r2SCAN with HSE06 band edges gives Ge vacancy in Be2SnGeP4 [I-4] (remark: further charges may be stable) a zero-phonon line (ZPL) for electron capture at q = +1 of 1.38 eV, an E_rel (e⁻ capture at q = +1) of 0.29 eV, an average phonon energy ⟨ħω⟩ for electron trapping at a defect of charge +1 of 29 meV, a lower-bound Huang-Rhys factor for capture of an electron by the defect with charge +1 of 10.3, a classical electron capture barrier ΔEb (initial charge +1) of 0.99 eV and a PL band maximum ħω_max for radiative capture of a CBM electron in charge state +1 of 1.08 eV. r2SCAN+rVV10 with HSE06 band edges gives the Va_Sb defect in MgSb₂Sr₂ [Cmc2₁] (site 4a at 0 0.44 0.79) a zero-phonon line (ZPL) for electron capture at q = +2 of 0.90 eV, an E_rel (e⁻ capture at q = +2) of 0.31 eV, an average phonon energy ⟨ħω⟩ for electron trapping at a defect of charge +2 of 17 meV, a lower-bound Huang-Rhys factor for capture of an electron by the defect with charge +2 of 18.3, a classical electron capture barrier ΔEb (initial charge +2) of 0.27 eV and a PL band maximum ħω_max for radiative capture of a CBM electron in charge state +2 of 0.59 eV. r2SCAN with HSE06 band edges gives the Va_O defect in O₆Sc₂Te [P4₂/mnm] (site 4f at 0.29 0.29 0) (remark: further charges may be stable) a zero-phonon line (ZPL) for electron capture at q = +1 of 2.52 eV, an E_rel (e⁻ capture at q = +1) of 1.20 eV, an average phonon energy ⟨ħω⟩ for electron trapping at a defect of charge +1 of 64 meV, a lower-bound Huang-Rhys factor for capture of an electron by the defect with charge +1 of 18.8, a classical electron capture barrier ΔEb (initial charge +1) of 0.36 eV and a PL band maximum ħω_max for radiative capture of a CBM electron in charge state +1 of 1.32 eV. r2SCAN+rVV10 with HSE06 band edges predicts that the Tmᵢ defect in CsS₂Tm [R3̄m] has a ZPL for capture of a valence-band hole (initial charge state +2) of 2.11 eV, a Franck–Condon relaxation energy on hole trapping by the +2 charge state of 0.29 eV, an avg. phonon energy (h⁺ capture at q = +2) of 31 meV, a S (Huang–Rhys, lower bound) for h⁺ capture at q = +2 of 9.1, a classical barrier ΔEb for non-radiative hole capture in the +2 charge state of 2.91 eV and an emission peak energy for radiative hole capture in charge state +2 of 1.82 eV.